[PBEsol] triclinic ordered In0.75Ga0.25As0.75Sb0.25 (space group P1), iron substituting for gallium, substitution level 1/4 (remark: doubtful: the moment doesn't fit the electron count, so bands are partly filled on this k-mesh): net spin magnetization integrated over the cell = 4.481 μB, highest spin magnetic moment among all atomic sites = 3.117 μB
[r2SCAN] orthorhombic Ga8CuMg2 (space group Cmmm), indium substituting for gallium (site 1 of 3), substitution level 1/24: a = 5.915 Å, lattice parameter b = 5.983 Å, length of lattice vector c = 10.94 Å, average bond length at the dopant site (12 nearest neighbors) = 3.048 Å, volumetric strain based on volume per atom = 1.718 %
[optPBE-vdW] rhombohedral Y8As3Te4Se (space group R-3m): electronic DOS in a window of about ±0.4 eV centered on the Fermi energy = 0.413 states/eV per atom
[AM05] monazite-type calcium selenate (space group P21/c), fluorine substituting for oxygen (site 4 of 4), substitution level 1/16: net spin magnetization integrated over the cell = 1 μB, highest spin magnetic moment among all atomic sites = 0.228 μB
[PBEsol] TiFe2Rh (space group F-43m): cell volume per atom = 12.7 Å³/atom
[HSE06] trigonal ordered Fr2KI2.5Cl0.5 (space group P-3m1): formation energy from the elements = -1.71 eV/atom
[r2SCAN] orthorhombic NiCo (010) (space group Pnma), 7.9 Å slab: mean nearest-neighbour distance = 2.395 Å, slab thickness d between the centres of the outermost atoms = 5.968 Å, min. internuclear distance = 2.379 Å
[HSE12s] orthorhombic NiPt2Cs2Se4 (110) (space group Fmmm), 11.3 Å slab: E_vac − E_F = 4.06 eV
[PBEsol+DMFT] monoclinic PbRuYSi (space group P21/m): calculated E_g = 0.00 eV
[HSE06] tetragonal NiNa2RbO2 (100) (space group I4/mmm), 9.3 Å slab: magnetic moment per atom = 0.17 μ_B/atom
[HISS] RhPoBr, neutral Br vacancy in a sheet, 36-atom cell: calculated width of the largest electronic gap close to E_F = 1.240 eV, net spin magnetization integrated over the cell = 1 μB, highest spin magnetic moment among all atomic sites = 0.275 μB
[r²SCAN+D3(BJ)] monoclinic Ta2Hf3Se10 (space group C2/m), sheet, layer count 2: cleavage energy E_cl = 0.41 J/m^2